Crystal  Space group  Method  Energy of formation [eV per atom]
Rb2TlKH4  Cmmm, orthorhombic  HSE06  -0.02